LAK on r²SCAN geometries predicts that an O atom (bonded to 1 In and 2 Zn; 3.09 Å from the defect) at an O vacancy holding two H (charge +2; as one H on metal and a hydroxyl; the missing O was bonded to 2 In and 1 Ga; nearest metals In at 2.1 Å, In at 2.4 Å, Ga at 2.4 Å, Ga at 3.2 Å and Zn at 3.5 Å) in amorphous In-Ga-Zn oxide (In:Ga:Zn = 3:1:2) (remark: such values missed their lab check; a learned potential made the glass) has a quadrupole coupling C_Q of ¹⁷O of 2.77 MHz. transition-state theory on ωB97M-V//r²SCAN+rVV10 with a CCSD(T) cluster correction predicts that the reaction OH* + EtSH → SEt* + H2O (surface group's replacement) on amorphous SiO2 with 4.1 OH per nm² (1.45 nm² cell) (remark: not checked against measurements; one patch of a glass that a learned potential made) has a log10 of the rate constant of crossing the barrier in s⁻¹ (from the adsorbed state, 300 °C) of -6.4 and a log10 of the rate constant of crossing the barrier in s⁻¹ (from the adsorbed state, 400 °C) of -3.7. RPBE//rev-vdW-DF2 gives the reaction CHCHO* → C2H2* + O* on Ni(111) (remark: not checked against measurements) a reaction energy (each species adsorbed separately) of -0.51 eV. r2SCAN meta-GGA predicts that an O atom (bonded to 3 In and 1 Ga; 3.06 Å from the defect) at an O vacancy holding two H (charge +2; as one H on metal and a hydroxyl; the missing O was bonded to 2 In, 1 Ga and 1 Zn; nearest metals Ga at 1.7 Å, Zn at 2.2 Å, In at 2.3 Å, In at 2.3 Å and In at 3.7 Å) in a-InGaZnO4 (cooling rate 270 K/ps) (remark: such values missed their lab check; a learned potential made the glass) has a quadrupole coupling C_Q of ¹⁷O of 2.28 MHz and a field-gradient asymmetry η of 0.67.